| Crystal | Symmetry | System | Theory | Result |
|---|---|---|---|---|
| monoclinic NiHf4Ge4 | C2/m, No. 12 | - | PBEsol | formation enthalpy -0.72 eV atom⁻¹ |
| tetragonal CoMo4Ta5 (110) surface | P4/mmm, No. 123 | slab: large | RPBE | energy of oxygen adsorption with the revised Perdew–Burke–Ernzerhof (RPBE) functional -2.05 eV |
| SbPS4 | P-1 | (011) surface | r²SCAN+rVV10 | ionization potential 6.32 eV |
| orthorhombic TcV3B4 | Imm2, No. 44 | - | r2SCAN | modulus of rigidity 234 GPa; modulus of elasticity in tension 559 GPa |
| tetragonal TiZn2O4 (100) surface | P4322, No. 95 | - | r²SCAN+rVV10 | surface energy σ 1.49 J m-2 |
| rhombohedral ScRbO2 | R-3m, No. 166 | - | r2SCAN | magnetization M 0.00 Bohr magnetons per atom |
| tetragonal TaHfGe | I4/mmm, No. 139 | - | r²SCAN+rVV10 | V/N 18.1 Å³ per atom |
| trigonal Al2Ni3Ti | P-3m1, No. 164 | - | r2SCAN | modulus of rigidity 78 GPa; modulus of elasticity in tension 205 GPa |